{"formula": "PuNi3-type Ni3Pr", "xc": "r2SCAN", "remark": "4f moments left out; the magnetic order is undecided", "maximum on-site magnetic moment [μ_B]": 0.36, "saturation magnetisation μ_0M_s [T]": 0.10, "magnitude of the spin polarisation of the Fermi-level density of states [%]": 39, "min(E_non-FM) − E_FM [meV per magnetic atom]": 1, "experimental value": "saturation moment per atom = 0.393 μB (probably not fully saturated)"}
{"formula": "Ba2Ca2SnTe5", "sg": "C2", "xc": "HSE06", "magnetic moment [μ_B/atom]": 0.0}
{"formula": "As2MnO6Si", "sg": "P21/c", "xc": "r2SCAN+U", "calculated density [g cm⁻³]": 3.49, "decomposition energy ΔE_d (compound minus competing phases) [meV atom⁻¹]": 46}
{"formula": "Cs3Na2O18Ti8", "sg": "Pm", "xc": "r2SCAN", "remark": "the magnetic order is undecided", "maximum on-site magnetic moment [μ_B]": 0.25, "min(E_non-FM) − E_FM [meV per magnetic atom]": -2}
{"formula": "ordered Ba0.5Ca0.5H2", "sg": "P4/nmm", "xc": "r2SCAN", "magnetic moment [μ_B/atom]": 0.0}
{"formula": "rhombohedral beta-CCuNS", "xc": "r2SCAN", "calculated density [g cm⁻³]": 2.98, "decomposition energy ΔE_d (compound minus competing phases) [meV atom⁻¹]": 286, "E_coh [eV per atom]": 4.68, "experimental value": "CCuNS (phase not stated): density = 2.85 g/cm³ (288 to 298 K)"}
{"formula": "O7Sc2Ti2", "sg": "C2/m", "xc": "HSE06 (on a learned potential's structures, which DFT didn't relax again where its forces were small, with any size correction from that potential's own relaxations, and in HSE06's lattice)", "HSE06 diffusion barrier for interstitial copper along the most favourable path [eV]": 0.38}
{"formula": "ZnNiSi2O6", "sg": "C2/c", "xc": "r2SCAN+U", "bulk modulus K [GPa]": 112}
{"formula": "Ag8In6Mg25PbTe40", "sg": "P-4", "xc": "r2SCAN+rVV10", "magnetic moment [μ_B/atom]": 0.0}
{"formula": "delafossite AlAuO2", "sg": "R-3m", "xc": "HSE06", "calculated smallest direct gap [eV]": 2.71, "calculated SOC-corrected band gap [eV]": 1.67}
{"formula": "CuO4Re", "sg": "P-1", "xc": "r2SCAN+U+rVV10", "mean atomic volume [A^3/atom]": 13}
{"formula": "ordered Ba0.5Sr0.5Cu", "sg": "Pmmn", "xc": "r2SCAN", "mean atomic volume [A^3/atom]": 32}